First-principles data

1. Hg3O2Cl2 (space group I213): HSE06+D3 ΔH<sub>f</sub> -0.4 eV atom⁻¹
2. Be4 Mo1 Ti1 (space group P-3m1, #164): r2SCAN ΔH<sub>f</sub> -0.3 eV atom⁻¹
3. Ca3 Lu1 (space group Pm-3m, #221): r2SCAN ΔH<sub>f</sub> 0.2 eV atom⁻¹
4. Cl1 F1 Pt1 (space group P2<sub>1</sub>, #4): r2SCAN+rVV10 ΔH<sub>f</sub> -0.9 eV atom⁻¹
5. Ba2 La1 O6 Ru1 (space group P2<sub>1</sub>, #4): r2SCAN ΔH<sub>f</sub> -2.6 eV atom⁻¹
6. Cs2SrSnI6 (space group P4/mmm): r2SCAN+rVV10 ΔH<sub>f</sub> -1.4 eV atom⁻¹
7. Cu2 Hf1 S3 (space group P31m, #157): PBE ΔH<sub>f</sub> -0.9 eV atom⁻¹
8. Li3 Lu3 O12 Te2 (space group P1, #1): HSE06 ΔH<sub>f</sub> -2.3 eV atom⁻¹
9. Cu2 Ge1 S4 Zn1 (space group P-42m, #111): r2SCAN ΔH<sub>f</sub> -0.6 eV atom⁻¹
10. Sb2 Ti1 (space group I4/mcm, #140): r2SCAN ΔH<sub>f</sub> -0.4 eV atom⁻¹
11. F6 Hf1 Tl2 (space group Fm-3m, #225): r2SCAN+rVV10 ΔH<sub>f</sub> -3.1 eV atom⁻¹
12. Co1 Ni1 (space group P4/nmm, #129): r2SCAN ΔH<sub>f</sub> 0.0 eV atom⁻¹
13. Ni2MnIrO6 (space group R3): r2SCAN ΔH<sub>f</sub> -1.3 eV atom⁻¹
14. B12 Pa1 (space group Fm-3m, #225): PBEsol ΔH<sub>f</sub> -0.3 eV atom⁻¹
15. Sr(NO2)2 (space group P-1): HSE06 ΔH<sub>f</sub> -1.0 eV atom⁻¹ [measured: Sr(NO2)2 (phase not stated): formation enthalpy -762.3 kJ/mol (298 K)]
16. half-Heusler HoPtSb: PBE ΔH<sub>f</sub> -1.2 eV atom⁻¹